DFT results

A Cu interstitial (Cu_i) in In17Li3N18 [Pm] was studied in r2SCAN (remark: may include the filling of a band), where its binding energy of one added Cu atom equals -0.48 eV. A Cu interstitial (Cu_i) in WIn14N16 [Pmn21] was studied in r2SCAN (remark: may include the filling of a band), where its binding energy of one added Cu atom equals 0.24 eV. A Cu interstitial (Cu_i) in CrIn28Mg3N32 [P1] was studied in r2SCAN (remark: may include the filling of a band), where its binding energy of one added Cu atom equals -1.34 eV. Interstitial Cu in K2HgTiTe4 [I-42m] was studied in r²SCAN+rVV10, where its binding energy of one added Cu atom equals -0.69 eV, its volume that one added Cu atom takes up equals 17.6 Å³ and its change of the cell's net moment with one Cu atom added equals 1 μB. Within r2SCAN, a Cu interstitial (Cu_i) in MoTeO6 [Pc] is found to have a binding energy of one added Cu atom of -0.25 eV, a volume that one added Cu atom takes up of 25.0 Å³ and a change of the cell's net moment with one Cu atom added of 1 μB. Within r²SCAN+rVV10, a Cu interstitial (Cu_i) in SnCd2Se4 [I-4] (remark: may include the filling of a band) is found to have a binding energy of one added Cu atom of -0.67 eV. Within r²SCAN+rVV10, a Cu interstitial (Cu_i) in ordered Hg0.125Cd0.875Te [F-43m] (remark: may include the filling of a band) is found to have a binding energy of one added Cu atom of -1.65 eV. Within r²SCAN+rVV10, interstitial Cu in MgHfSe3 [R-3] (remark: may include the filling of a band) is found to have a binding energy of one added Cu atom of -1.17 eV. Within r2SCAN, a Cu interstitial (Cu_i) in NbBiNa2O6 [R-3] is found to have a binding energy of one added Cu atom of -0.72 eV, a volume that one added Cu atom takes up of 18.7 Å³ and a change of the cell's net moment with one Cu atom added of 1 μB. A Cu interstitial (Cu_i) in Sn2HfMg2Se8 [P21] was studied in r²SCAN+rVV10 (remark: may include the filling of a band), where its binding energy of one added Cu atom equals -0.04 eV. Within r2SCAN, a Cu interstitial (Cu_i) in Mo7TeO24 [P1] (remark: with one Te atom pushed out of its site) is found to have a binding energy of one added Cu atom of 0.23 eV and a volume that one added Cu atom takes up of 43.6 Å³. Within r²SCAN+U, a Cu interstitial (Cu_i) in ordered W0.5Mo0.5O3 [P21/c] (remark: may include the filling of a band) is found to have a binding energy of one added Cu atom of -0.71 eV. Within r2SCAN, interstitial Cu in Gd4Cr4SiO20 [I41/amd] (remark: may include the filling of a band) is found to have a binding energy of one added Cu atom of -0.05 eV. Within r2SCAN, a Cu interstitial (Cu_i) in V4CrAl4Ga2SiO24 [P1] is found to have a binding energy of one added Cu atom of 0.09 eV, a volume that one added Cu atom takes up of 4.9 Å³ and a change of the cell's net moment with one Cu atom added of 1 μB. Within r²SCAN+rVV10, interstitial Cu in Li2Hf3Te7 [R3] (remark: may include the filling of a band) is found to have a binding energy of one added Cu atom of -0.41 eV. Within r²SCAN+rVV10, interstitial Cu in LiInHfZrS6 [C2] (remark: may include the filling of a band) is found to have a binding energy of one added Cu atom of -0.44 eV. A Cu interstitial (Cu_i) in ZrIn4S8 [R3m] was studied in r²SCAN+rVV10 (remark: may include the filling of a band), where its binding energy of one added Cu atom equals -0.02 eV. Within r2SCAN, interstitial Cu in MgO [Fm-3m] (remark: may include the filling of a band) is found to have a binding energy of one added Cu atom of -9.69 eV. Interstitial Cu in Gd2Cr3O12 [Fddd] was studied in r2SCAN (remark: may include the filling of a band), where its binding energy of one added Cu atom equals 0.16 eV.